Calculated properties

We ran DFT (r2SCAN) on tetragonal SmRh$_{4}$Sn$_{6}$ (I-42m) and found that its mass per unit volume is 9.04 g cm⁻³, its E$_{hull}$ (compound itself excluded from the hull) is -14 meV atom⁻¹ and its total DOS at the Fermi energy is 0.42 per eV per atom.
We ran DFT (r2SCAN) on tetragonal Nb$_{5}$Si$_{3}$ (I4/mcm) and found that its mass per unit volume is 7.13 g cm⁻³, its E$_{hull}$ (compound itself excluded from the hull) is 44 meV atom⁻¹, its E$_{coh}$ per atom is 6.46 eV/atom and its total DOS at the Fermi energy is 0.47 per eV per atom. Measurements on Nb5Si3 (I4/mcm) find a density of 7.16 g/cm³.
We ran r²SCAN+rVV10 on cubic MgHg$_{3}$S$_{4}$ (P-43m) and found that its mass per unit volume is 6.32 g cm⁻³, its E$_{hull}$ (compound itself excluded from the hull) is 54 meV atom⁻¹ and its E$_{coh}$ per atom is 2.60 eV/atom.
We ran DFT (r2SCAN) on triclinic Bi$_{3}$Cu$_{4}$InW$_{8}$O$_{32}$ (P-1) and found that its mass per unit volume is 7.95 g cm⁻³, its E$_{hull}$ (compound itself excluded from the hull) is 28 meV atom⁻¹ and its E$_{coh}$ per atom is 5.65 eV/atom.
We ran DFT (r2SCAN) on orthorhombic Cu$_{8}$As (Cmcm) and found that its mass per unit volume is 8.95 g cm⁻³, its E$_{hull}$ (compound itself excluded from the hull) is 36 meV atom⁻¹, its E$_{coh}$ per atom is 3.75 eV/atom and its total DOS at the Fermi energy is 0.29 per eV per atom.
We ran r²SCAN+rVV10 on orthorhombic BaVN$_{2}$ (Cmce) and found that its mass per unit volume is 5.50 g cm⁻³, its E$_{hull}$ (compound itself excluded from the hull) is 35 meV atom⁻¹ and its E$_{coh}$ per atom is 5.52 eV/atom.
When MgCd7O8 (P3m1) is calculated with DFT (r2SCAN), the mass per unit volume is 6.23 g cm⁻³, the E$_{hull}$ (compound itself excluded from the hull) is 89 meV atom⁻¹ and the E$_{coh}$ per atom is 3.38 eV/atom.
When tetragonal KAg$_{2}$PS$_{4}$ (I-42m) is calculated with DFT (r2SCAN), the mass per unit volume is 3.79 g cm⁻³, the E$_{hull}$ (compound itself excluded from the hull) is -19 meV atom⁻¹ and the E$_{coh}$ per atom is 3.32 eV/atom.